Relaxed structures from a DFT study of Cu on Ga's site at the Ga core of the 30° Shockley partial in GaSb (F-43m)

They can include metastable forms and reference structures, such as a clean host or a free molecule. Learned potentials proposed many of the starting structures, and made any amorphous part.

The defect in the dipole's cell (CuGa287Sb288, charge +2), relaxed in r2SCAN:
576
Lattice="23.1983 -21.2788 1.0439 21.9976 21.2788 -0.9209 0 0 17.3492" pbc="T T T"
Sb 13.513 10.177 -0.387
Ga 16.038 11.051 -0.255
Ga 31.078 11.061 -0.311
Sb 18.603 6.638 -0.197
Sb 26.134 6.623 -0.158
Ga 21.113 7.512 -0.162
Ga 28.629 7.505 -0.215
Sb 21.082 10.169 -0.184
Sb 28.592 10.157 -0.229
Ga 23.589 11.047 -0.178
Sb 16.063 13.718 -0.232
Ga 18.584 14.597 -0.159
Ga 26.089 14.588 -0.176
Sb 23.714 3.086 -0.065
Ga 18.672 3.983 -0.119
Ga 26.209 3.968 -0.089
Sb 23.588 13.706 -0.147
Sb 26.116 17.246 -0.1
Sb 18.648 17.26 -0.072
Ga 21.171 18.154 -0.047
Sb 21.35 -0.447 0.086
Ga 16.461 0.449 0.065
Ga 23.844 0.432 0.076
Ga 21.504 -3.1 0.202
Sb 14.017 -0.482 0.15
Ga 14.037 -3.145 0.303
Ga 29.079 -3.095 0.287
Sb 31.694 -7.508 0.441
Ga 11.609 -6.826 0.496
Ga 34.207 -6.56 0.543
Sb 11.626 -4.212 0.502
Sb 34.239 -3.874 0.459
Sb 9.079 -7.584 0.635
Ga 6.605 -3.129 0.76
Ga 36.807 -3.047 0.862
Sb 6.646 -0.452 0.922
Ga 4.21 0.482 1.033
Sb 44.582 -0.456 1.172
Sb 36.978 -0.408 1.2
Ga 42.099 0.445 1.238
Sb 4.565 3.122 1.294
Ga 7.122 3.988 1.366
Sb 7.18 6.648 1.476
Ga 37.319 4.108 1.566
Sb 37.379 6.735 1.639
Ga 9.716 7.495 1.692
Cu 34.866 0.707 1.817
Sb 12.359 3.044 1.829
Sb 34.895 3.17 1.785
Ga 32.373 7.556 1.81
Sb 32.346 10.198 1.831
Ga 12.252 11.09 1.755
Sb 14.809 6.634 1.863
Sb 29.894 6.635 1.945
Sb 17.307 10.177 1.928
Ga 27.339 11.037 1.947
Sb 10.364 -0.674 1.998
Ga 14.866 3.974 1.952
Ga 29.956 3.979 2
Sb 22.373 6.626 2.017
Ga 17.326 7.515 1.956
Ga 24.875 7.504 2.008
Sb 24.84 10.159 1.988
Ga 19.822 11.053 1.981
Sb 19.835 13.714 2.012
Sb 27.329 13.689 1.973
Ga 22.345 14.596 2.031
Sb 19.944 3.092 2.073
Sb 27.473 3.084 2.083
Ga 22.446 3.971 2.088
Sb 22.398 17.255 2.115
Ga 24.905 18.152 2.095
Sb 25.151 -0.452 2.236
Ga 27.653 0.428 2.203
Ga 22.767 -17.265 2.331
Sb 17.611 -0.449 2.293
Sb 32.732 -0.409 2.29
Ga 12.733 0.436 2.262
Ga 20.1 0.442 2.252
Sb 20.263 -18.165 2.36
Sb 22.837 -14.609 2.423
Ga 25.348 -13.726 2.436
Ga 22.841 -6.636 2.444
Sb 22.779 -3.981 2.378
Ga 17.757 -3.103 2.398
Ga 25.285 -3.106 2.387
Ga 17.873 -13.686 2.479
Sb 25.372 -11.067 2.473
Sb 17.867 -11.04 2.515
Ga 20.366 -10.165 2.47
Ga 27.886 -10.192 2.522
Sb 20.338 -7.513 2.457
Sb 27.879 -7.532 2.5
Ga 15.317 -6.661 2.534
Sb 15.274 -4.006 2.481
Sb 30.362 -3.993 2.49
Ga 30.394 -6.651 2.583
Ga 10.335 -3.263 2.608
Ga 32.86 -3.041 2.554
Sb 32.94 -11.104 2.688
Ga 12.852 -10.219 2.655
Sb 12.836 -7.577 2.687
Sb 35.468 -7.508 2.743
Ga 7.823 -6.713 2.817
Sb 7.838 -4.07 2.874
Ga 37.996 -6.658 2.967
Sb 38.048 -3.99 3.041
Ga 8.107 0.453 2.983
Ga 40.587 -3.121 3.142
Sb 3.047 -0.459 3.205
Ga 0.574 0.457 3.269
Ga 38.315 0.471 3.341
Sb 40.797 -0.455 3.373
Sb 8.431 3.067 3.522
Sb 38.529 3.128 3.687
Ga 36.122 7.559 3.833
Ga 10.999 3.881 3.922
Ga 33.627 4.104 3.899
Sb 10.994 6.571 3.893
Sb 33.614 6.733 3.981
Ga 13.513 7.496 4.006
Sb 13.514 10.176 3.951
Ga 31.093 11.058 4.017
Sb 18.597 6.63 4.141
Ga 28.635 7.516 4.116
Sb 28.598 10.168 4.105
Ga 16.034 11.059 4.083
Sb 16.052 13.729 4.106
Sb 16.152 3.09 4.164
Sb 31.198 3.107 4.179
Ga 18.666 3.973 4.221
Ga 26.208 3.97 4.241
Sb 26.141 6.625 4.175
Ga 21.108 7.508 4.176
Sb 21.084 10.167 4.151
Ga 23.591 11.048 4.158
Sb 23.6 13.708 4.187
Ga 18.575 14.599 4.179
Ga 26.104 14.594 4.159
Sb 26.155 17.255 4.232
Ga 31.317 0.445 4.322
Sb 23.716 3.087 4.267
Sb 18.631 17.262 4.267
Ga 21.151 18.154 4.292
Sb 28.848 -0.463 4.43
Sb 21.397 -0.45 4.406
Ga 16.295 0.444 4.432
Ga 23.884 0.435 4.389
Sb 23.999 -18.16 4.496
Ga 19.027 -17.264 4.544
Ga 26.521 -17.261 4.513
Ga 21.514 -3.104 4.536
Sb 13.793 -0.477 4.543
Sb 19.089 -14.606 4.634
Sb 26.596 -14.606 4.609
Ga 21.59 -13.719 4.599
Sb 21.605 -11.061 4.637
Ga 24.112 -10.182 4.638
Sb 24.094 -7.524 4.623
Ga 19.08 -6.644 4.627
Sb 19.021 -3.99 4.565
Sb 26.551 -3.994 4.581
Ga 14.011 -3.126 4.643
Ga 29.065 -3.115 4.621
Ga 29.12 -13.729 4.678
Sb 29.155 -11.067 4.705
Ga 16.609 -10.182 4.696
Sb 16.585 -7.531 4.688
Ga 26.605 -6.652 4.653
Sb 14.12 -11.084 4.791
Ga 31.68 -10.192 4.831
Sb 31.689 -7.517 4.779
Ga 11.547 -6.651 4.841
Sb 34.216 -3.914 4.781
Ga 34.21 -6.597 4.885
Sb 11.523 -3.981 4.854
Sb 9.071 -7.573 4.969
Ga 6.667 -3.144 5.09
Ga 36.767 -3.114 5.21
Sb 6.914 -0.478 5.199
Ga 4.415 0.453 5.323
Sb 37.092 -0.452 5.549
Sb 44.484 -0.455 5.522
Ga 41.998 0.455 5.588
Sb 4.595 3.11 5.62
Ga 7.138 3.979 5.685
Sb 7.191 6.642 5.801
Ga 37.37 4.067 5.903
Ga 34.817 0.712 6.017
Sb 37.366 6.706 5.986
Ga 9.723 7.493 6.024
Sb 34.85 3.304 6.114
Ga 12.254 11.085 6.095
Sb 12.323 3.024 6.186
Sb 14.798 6.617 6.206
Ga 32.361 7.565 6.171
Sb 32.343 10.205 6.175
Ga 14.848 3.95 6.296
Ga 29.931 3.994 6.334
Sb 29.882 6.645 6.286
Ga 17.318 7.505 6.292
Ga 24.877 7.502 6.341
Sb 17.305 10.168 6.259
Sb 24.84 10.156 6.323
Ga 19.821 11.047 6.314
Ga 27.338 11.032 6.285
Sb 19.839 13.709 6.341
Sb 27.324 13.683 6.316
Sb 19.95 3.092 6.408
Sb 27.455 3.085 6.422
Ga 22.45 3.971 6.423
Sb 22.376 6.625 6.351
Ga 22.349 14.595 6.36
Sb 22.407 17.255 6.437
Ga 24.914 18.157 6.415
Ga 20.127 0.441 6.548
Sb 17.646 -0.454 6.564
Sb 25.1 -0.459 6.593
Sb 32.567 -0.464 6.567
Ga 27.58 0.432 6.572
Sb 20.243 -18.163 6.704
Ga 22.754 -17.263 6.672
Sb 22.769 -3.989 6.721
Ga 17.759 -3.107 6.722
Ga 25.272 -3.112 6.728
Sb 22.829 -14.607 6.763
Ga 17.862 -13.702 6.819
Ga 25.34 -13.719 6.776
Sb 25.37 -11.062 6.811
Ga 20.357 -10.174 6.811
Sb 20.329 -7.521 6.801
Sb 27.881 -7.527 6.839
Ga 22.832 -6.644 6.786
Sb 15.277 -4.01 6.8
Sb 30.361 -3.984 6.834
Ga 12.573 0.42 6.763
Sb 17.858 -11.053 6.858
Ga 27.887 -10.187 6.863
Ga 15.322 -6.665 6.858
Ga 30.4 -6.649 6.923
Ga 32.893 -3.109 6.909
Sb 32.941 -11.107 7.025
Ga 12.851 -10.222 6.957
Sb 12.838 -7.581 6.953
Sb 35.468 -7.515 7.091
Ga 10.307 -3.259 7.132
Ga 7.818 -6.724 7.162
Sb 7.817 -4.085 7.248
Ga 37.992 -6.649 7.314
Sb 38.03 -3.978 7.408
Ga 40.576 -3.118 7.484
Sb 3.095 -0.45 7.459
Ga 0.615 0.458 7.534
Ga 7.942 0.48 7.485
Sb 10.293 -0.668 7.744
Sb 40.725 -0.448 7.744
Ga 38.226 0.487 7.866
Sb 8.395 3.09 7.878
Sb 38.509 3.14 8.074
Sb 10.985 6.578 8.235
Ga 36.112 7.572 8.18
Ga 10.978 3.893 8.271
Sb 33.615 6.704 8.323
Ga 13.509 7.496 8.345
Sb 13.515 10.173 8.289
Ga 33.606 4.061 8.359
Sb 28.591 10.159 8.446
Ga 16.038 11.052 8.415
Ga 31.077 11.061 8.354
Sb 16.064 13.72 8.436
Sb 16.171 3.087 8.5
Sb 31.16 3.123 8.518
Sb 18.605 6.636 8.475
Sb 26.13 6.623 8.516
Ga 21.114 7.511 8.511
Ga 28.624 7.508 8.464
Sb 21.084 10.168 8.488
Ga 23.59 11.046 8.495
Sb 23.59 13.704 8.524
Ga 18.587 14.596 8.509
Ga 26.09 14.587 8.496
Sb 23.71 3.084 8.609
Ga 18.674 3.981 8.554
Ga 26.203 3.97 8.588
Sb 26.118 17.244 8.571
Sb 18.652 17.257 8.59
Ga 21.174 18.155 8.619
Sb 28.851 -0.461 8.747
Ga 16.465 0.449 8.739
Ga 23.836 0.431 8.745
Ga 31.311 0.482 8.707
Sb 24.008 -18.161 8.821
Ga 26.53 -17.263 8.836
Sb 14.021 -0.482 8.825
Sb 21.345 -0.449 8.758
Ga 19.02 -17.266 8.894
Sb 26.601 -14.608 8.937
Ga 21.583 -13.723 8.94
Sb 19.006 -3.986 8.905
Sb 26.548 -3.994 8.918
Ga 21.501 -3.103 8.876
Sb 19.08 -14.609 8.978
Ga 29.128 -13.739 9.008
Sb 21.604 -11.065 8.975
Sb 29.157 -11.073 9.041
Ga 16.597 -10.182 9.036
Ga 24.111 -10.184 8.977
Sb 16.569 -7.529 9.029
Sb 24.095 -7.527 8.961
Ga 26.605 -6.651 8.992
Ga 19.065 -6.641 8.968
Ga 14.038 -3.145 8.978
Ga 29.059 -3.112 8.969
Sb 14.098 -11.059 9.129
Sb 31.689 -7.517 9.121
Ga 31.681 -10.193 9.168
Ga 11.609 -6.827 9.17
Ga 34.208 -6.592 9.227
Sb 11.627 -4.213 9.177
Sb 34.229 -3.906 9.153
Sb 9.078 -7.584 9.304
Ga 6.606 -3.129 9.431
Ga 36.774 -3.04 9.583
Sb 6.65 -0.452 9.59
Ga 4.215 0.483 9.696
Sb 44.574 -0.454 9.82
Ga 42.092 0.451 9.879
Sb 36.908 -0.388 10.03
Sb 4.567 3.122 9.965
Ga 7.123 3.988 10.04
Sb 7.181 6.648 10.15
Ga 37.314 4.063 10.285
Sb 37.358 6.7 10.329
Ga 9.717 7.494 10.367
Ga 12.256 11.085 10.433
Sb 12.36 3.043 10.504
Sb 34.833 3.223 10.516
Sb 14.811 6.632 10.539
Ga 32.352 7.583 10.495
Sb 32.339 10.218 10.504
Ga 14.867 3.973 10.626
Sb 29.884 6.64 10.626
Ga 17.328 7.513 10.627
Sb 17.31 10.173 10.597
Ga 27.338 11.037 10.623
Sb 27.328 13.69 10.648
Sb 10.364 -0.674 10.672
Sb 19.945 3.092 10.749
Ga 29.943 3.986 10.719
Sb 22.374 6.626 10.692
Ga 24.875 7.504 10.686
Sb 24.84 10.159 10.662
Ga 19.824 11.051 10.652
Sb 19.838 13.711 10.681
Ga 22.348 14.595 10.701
Sb 27.461 3.087 10.765
Ga 22.447 3.971 10.766
Sb 22.4 17.254 10.782
Ga 24.907 18.152 10.764
Sb 25.118 -0.457 10.919
Sb 32.512 -0.444 10.886
Ga 12.734 0.436 10.937
Ga 20.105 0.443 10.93
Ga 27.601 0.434 10.905
Sb 20.262 -18.166 11.036
Ga 22.766 -17.265 11.003
Sb 17.616 -0.448 10.969
Sb 22.835 -14.61 11.097
Ga 25.346 -13.726 11.11
Sb 25.37 -11.068 11.148
Ga 20.355 -10.175 11.146
Sb 20.331 -7.521 11.132
Ga 22.833 -6.642 11.121
Sb 22.771 -3.987 11.055
Ga 17.757 -3.102 11.073
Ga 25.274 -3.11 11.068
Ga 17.852 -13.704 11.162
Sb 17.857 -11.055 11.192
Ga 27.886 -10.191 11.198
Sb 27.877 -7.532 11.176
Ga 15.316 -6.659 11.209
Sb 15.275 -4.005 11.155
Sb 30.349 -3.99 11.176
Ga 32.856 -3.068 11.241
Ga 12.851 -10.218 11.333
Ga 30.392 -6.65 11.263
Ga 10.334 -3.262 11.282
Sb 32.941 -11.105 11.365
Sb 12.836 -7.575 11.363
Sb 35.477 -7.514 11.426
Ga 34.808 0.709 11.36
Ga 7.822 -6.713 11.489
Sb 7.837 -4.07 11.547
Ga 38.007 -6.661 11.639
Sb 38.067 -3.997 11.72
Ga 8.104 0.452 11.657
Ga 40.612 -3.128 11.812
Sb 3.054 -0.459 11.865
Ga 0.584 0.458 11.919
Sb 40.885 -0.471 12.038
Ga 38.417 0.4 12.119
Sb 8.431 3.066 12.196
Sb 38.543 3.087 12.388
Ga 36.115 7.563 12.521
Ga 10.998 3.88 12.596
Sb 10.994 6.57 12.568
Sb 13.515 10.174 12.629
Ga 33.634 4.173 12.682
Sb 33.594 6.781 12.662
Ga 13.513 7.494 12.682
Ga 31.088 11.069 12.695
Sb 16.152 3.09 12.839
Sb 18.597 6.632 12.816
Ga 28.634 7.517 12.803
Sb 21.083 10.169 12.827
Sb 28.597 10.17 12.783
Ga 16.038 11.049 12.753
Ga 23.59 11.05 12.834
Sb 16.062 13.715 12.774
Ga 26.103 14.596 12.834
Sb 23.718 3.088 12.948
Sb 31.218 3.091 12.862
Ga 18.667 3.974 12.896
Ga 26.21 3.971 12.931
Sb 26.14 6.626 12.854
Ga 21.108 7.51 12.852
Sb 23.598 13.71 12.862
Ga 18.582 14.591 12.852
Sb 18.645 17.25 12.939
Sb 26.151 17.256 12.907
Ga 21.161 18.15 12.964
Sb 28.82 -0.456 13.111
Sb 21.398 -0.448 13.09
Ga 16.296 0.445 13.107
Ga 23.884 0.436 13.084
Ga 31.293 0.412 13.074
Sb 24.002 -18.159 13.165
Ga 19.023 -17.267 13.222
Ga 26.523 -17.26 13.184
Sb 19.021 -3.989 13.24
Ga 21.514 -3.102 13.214
Sb 13.793 -0.475 13.218
Sb 19.089 -14.609 13.311
Sb 26.599 -14.604 13.282
Ga 21.588 -13.721 13.274
Sb 21.604 -11.063 13.312
Ga 24.111 -10.182 13.313
Sb 24.093 -7.525 13.298
Ga 26.603 -6.651 13.33
Ga 19.08 -6.643 13.303
Sb 26.548 -3.995 13.258
Ga 14.011 -3.124 13.318
Ga 29.057 -3.104 13.312
Ga 29.123 -13.726 13.352
Sb 29.159 -11.062 13.379
Ga 16.609 -10.178 13.372
Sb 16.586 -7.529 13.362
Sb 14.123 -11.082 13.466
Ga 31.684 -10.183 13.505
Sb 31.7 -7.506 13.454
Ga 11.546 -6.647 13.515
Sb 11.522 -3.977 13.528
Sb 34.249 -3.883 13.465
Sb 9.069 -7.564 13.644
Ga 34.219 -6.571 13.553
Ga 6.664 -3.145 13.765
Ga 36.824 -3.082 13.891
Sb 6.907 -0.478 13.874
Ga 34.91 0.701 13.887
Ga 4.406 0.453 13.997
Sb 44.539 -0.461 14.187
Ga 42.074 0.455 14.25
Sb 37.215 -0.463 14.31
Sb 4.593 3.11 14.294
Ga 7.136 3.979 14.359
Sb 7.191 6.643 14.475
Ga 37.355 4.058 14.578
Sb 37.373 6.698 14.662
Ga 9.723 7.495 14.697
Sb 34.883 3.208 14.77
Ga 12.253 11.094 14.768
Sb 12.321 3.025 14.861
Sb 14.797 6.617 14.882
Ga 32.353 7.59 14.857
Sb 17.305 10.169 14.936
Sb 32.339 10.223 14.854
Ga 14.847 3.95 14.971
Ga 29.959 3.975 15.018
Sb 22.376 6.628 15.028
Sb 29.888 6.635 14.964
Ga 17.317 7.505 14.968
Ga 24.877 7.504 15.02
Sb 24.839 10.159 15
Ga 19.821 11.047 14.992
Ga 27.337 11.034 14.962
Sb 19.838 13.709 15.021
Sb 27.322 13.685 14.993
Ga 22.348 14.595 15.037
Sb 19.949 3.094 15.085
Sb 27.472 3.085 15.105
Ga 22.45 3.973 15.101
Sb 22.405 17.255 15.117
Ga 24.912 18.158 15.093
Sb 17.645 -0.452 15.241
Sb 32.775 -0.369 15.171
Ga 20.126 0.444 15.228
Ga 22.762 -17.259 15.343
Sb 25.122 -0.453 15.284
Ga 27.612 0.432 15.282
Sb 20.258 -18.16 15.375
Sb 22.837 -14.604 15.435
Ga 25.346 -13.714 15.449
Sb 22.773 -3.984 15.397
Ga 17.76 -3.105 15.397
Ga 25.276 -3.107 15.407
Ga 12.569 0.421 15.437
Ga 17.862 -13.699 15.493
Sb 25.376 -11.056 15.484
Sb 17.862 -11.05 15.532
Ga 20.36 -10.171 15.486
Ga 27.893 -10.177 15.536
Sb 20.333 -7.517 15.476
Sb 27.893 -7.516 15.511
Ga 15.323 -6.661 15.532
Ga 22.835 -6.64 15.462
Sb 15.277 -4.008 15.474
Sb 30.39 -3.957 15.504
Ga 12.851 -10.215 15.63
Sb 12.839 -7.575 15.626
Ga 30.411 -6.623 15.594
Ga 32.908 -3.014 15.56
Sb 32.943 -11.104 15.698
Sb 35.469 -7.504 15.763
Ga 7.817 -6.723 15.84
Ga 10.305 -3.258 15.807
Sb 7.815 -4.083 15.925
Ga 38.004 -6.672 15.981
Sb 38.062 -4.013 16.067
Sb 3.097 -0.45 16.143
Ga 40.597 -3.125 16.156
Ga 0.618 0.458 16.224
Ga 7.935 0.479 16.162
Sb 10.288 -0.667 16.419
Sb 40.851 -0.464 16.404
Ga 38.39 0.458 16.528
Sb 8.392 3.09 16.553
Sb 38.534 3.131 16.735
Ga 36.115 7.583 16.842
Ga 10.976 3.893 16.945
Sb 10.983 6.579 16.909
Ga 33.671 4.047 17.003
Sb 33.63 6.694 16.975
Ga 13.507 7.498 17.019
Sb 16.17 3.087 17.175
Sb 31.218 3.1 17.188
Sb 28.975 -0.44 17.418
Ga 31.505 0.451 17.398
Sb 24.009 -18.159 17.497
Ga 26.531 -17.263 17.512
Ga 19.024 -17.26 17.562
Sb 19.094 -14.602 17.648
Sb 26.603 -14.607 17.611
Ga 21.593 -13.717 17.612
Sb 21.612 -11.059 17.649
Sb 24.104 -7.519 17.634
Ga 19.069 -6.638 17.641
Sb 19.008 -3.982 17.579
Sb 26.566 -3.982 17.589
Ga 29.129 -13.737 17.682
Sb 29.16 -11.069 17.714
Ga 16.601 -10.176 17.707
Ga 24.118 -10.177 17.651
Sb 16.572 -7.524 17.702
Ga 26.616 -6.641 17.664
Sb 14.102 -11.049 17.798
Ga 31.683 -10.186 17.84
